First-principles data

* InAl$_4$Se$_7$ [Pmn2$_1$, orthorhombic]: r2SCAN+rVV10 field gradient Vzz (In) 1.95 ×10²¹ V/m², field gradient's asymmetry (In) 0.07, quadrupole coupling size (In) 36.4 MHz, highest NQR line (In) 6.06 MHz
* KNa(BH4)2 [R-3m]: r2SCAN field gradient Vzz (K) 0.22 ×10²¹ V/m², field gradient's asymmetry (K) 0.00, quadrupole coupling size (K) 0.321 MHz, highest NQR line (K) 0.160 MHz, field gradient Vzz (Na) -0.035 ×10²¹ V/m², field gradient's asymmetry (Na) 0.00
* Tl$_2$CoNp$_3$O$_{12}$ [P$\bar{1}$, triclinic]: r2SCAN+U field gradient Vzz (Tl) -9.36 ×10²¹ V/m², field gradient's asymmetry (Tl) 0.78, field gradient Vzz (Co) 5.47 ×10²¹ V/m², field gradient's asymmetry (Co) 0.47, quadrupole coupling size (Co) 55.5 MHz, highest NQR line (Co) 11.6 MHz
* Y4PTe3 [Cmmm]: r2SCAN+rVV10 field gradient Vzz (P) -0.58 ×10²¹ V/m², field gradient's asymmetry (P) 0.61
* Li$_4$CeY$_3$Se$_8$ [R$\bar{3}$m, rhombohedral]: r2SCAN field gradient Vzz (Y) 0.82 ×10²¹ V/m², field gradient's asymmetry (Y) 0.37
* Ti$_2$Pd$_2$AlSb [I$\bar{4}$2d, tetragonal]: r2SCAN field gradient Vzz (Ti) -2.11 ×10²¹ V/m², field gradient's asymmetry (Ti) 0.94, quadrupole coupling size (Ti) 12.6 MHz, highest NQR line (Ti) 2.44 MHz, field gradient Vzz (Al) -0.24 ×10²¹ V/m², field gradient's asymmetry (Al) 0.00
* V$_5$Cr [Cmmm, orthorhombic]: r2SCAN field gradient Vzz (Cr) 0.14 ×10²¹ V/m², field gradient's asymmetry (Cr) 0.89, quadrupole coupling size (Cr) 0.518 MHz, highest NQR line (Cr) 0.291 MHz
* CaYIn2 [P4/mmm]: r2SCAN field gradient Vzz (In) -0.29 ×10²¹ V/m², field gradient's asymmetry (In) 0.00, quadrupole coupling size (In) 5.40 MHz, highest NQR line (In) 0.900 MHz
* Ba$_3$Si$_2$P$_4$ [C2/c, monoclinic]: r2SCAN+rVV10 field gradient Vzz (Si) 3.03 ×10²¹ V/m², field gradient's asymmetry (Si) 0.80
* RbY$_2$AgTe$_4$ [Cmcm, orthorhombic]: r2SCAN+rVV10 field gradient Vzz (Y) 0.89 ×10²¹ V/m², field gradient's asymmetry (Y) 0.08
* 3R-Lu$_2$CCl$_2$: r2SCAN+rVV10 field gradient Vzz (Lu) 3.19 ×10²¹ V/m², field gradient's asymmetry (Lu) 0.00, quadrupole coupling size (Lu) 269 MHz, highest NQR line (Lu) 57.7 MHz, field gradient Vzz (C) 0.136 ×10²¹ V/m², field gradient's asymmetry (C) 0.00
* ScAl(BO$_3$)$_2$ [R$\bar{3}$, rhombohedral]: r2SCAN field gradient Vzz (Sc) -2.66 ×10²¹ V/m², field gradient's asymmetry (Sc) 0.00, quadrupole coupling size (Sc) 14.2 MHz, highest NQR line (Sc) 3.04 MHz, field gradient Vzz (Al) -0.32 ×10²¹ V/m², field gradient's asymmetry (Al) 0.00
* KAu2AsS4 [I222]: r2SCAN+rVV10 field gradient Vzz (K) -1.05 ×10²¹ V/m², field gradient's asymmetry (K) 0.75, quadrupole coupling size (K) 1.54 MHz, highest NQR line (K) 0.838 MHz, field gradient Vzz (As) -1.20 ×10²¹ V/m², field gradient's asymmetry (As) 0.16
* AgRh2F11 [I4/mcm]: r2SCAN field gradient Vzz (Ag) 3.95 ×10²¹ V/m², field gradient's asymmetry (Ag) 0.00, field gradient Vzz (Rh) -4.08 ×10²¹ V/m², field gradient's asymmetry (Rh) 0.28
* Mg$_2$Ag$_5$Al$_3$ [C2/m, monoclinic]: r2SCAN field gradient Vzz (Mg) -0.69 ×10²¹ V/m², field gradient's asymmetry (Mg) 0.30, quadrupole coupling size (Mg) 3.34 MHz, highest NQR line (Mg) 0.986 MHz
* Sn$_2$AsTe [R$\bar{3}$m, rhombohedral]: r2SCAN+rVV10 field gradient Vzz (Te) 8.82 ×10²¹ V/m², field gradient's asymmetry (Te) 0.00